| Crystal | Symmetry | System | Theory | Remark | Result |
|---|---|---|---|---|---|
| hexagonal GaN | - | N-site Sb, charge +1, spin 1/2, about C1 symmetry, nucleus: Ga with 4 N at 1.92 to 1.96 Å, 5.01 Å from the atom with the most spin | DD-PBE0 on HSE06 geometries | - | quadrupole coupling eQVzz/h of ⁶⁹Ga -11.8 MHz; net spin on the atom (in its Voronoi cell) 0.007 electrons |
| beta-Ga$_2$O$_3$ | - | O self-interstitial, charge -1, spin 1/2, about Ci symmetry, nucleus: Ga with 6 O at 1.93 to 2.15 Å, 2.53 Å from the atom with the most spin, mean of 2 alike | HSE06 | this charge is never the stable one | quadrupole coupling eQVzz/h of ⁶⁹Ga 20.3 MHz; field-gradient asymmetry η 0.65; net spin on the atom (in its Voronoi cell) -0.005 electrons; net s spin on the atom (in its PAW sphere) -0.002 electrons; net p spin on the atom (in its PAW sphere) -0.004 electrons; net d spin on the atom (in its PAW sphere) -0.001 electrons |
| InGaZnO4 | P2/m | Ga on Zn's site next to a vacancy of Zn, Ga and Zn ordered in rows, charge 0, spin 1/2, about Cs symmetry, nucleus: Ga with 5 O at 1.88 to 2.05 Å, part of the defect, 4.85 Å from the atom with the most spin | r²SCAN on HSE06 geometries | this charge is never the stable one | quadrupole coupling eQVzz/h of ⁶⁹Ga -9.27 MHz; net spin on the atom (in its Voronoi cell) 0.000 electrons |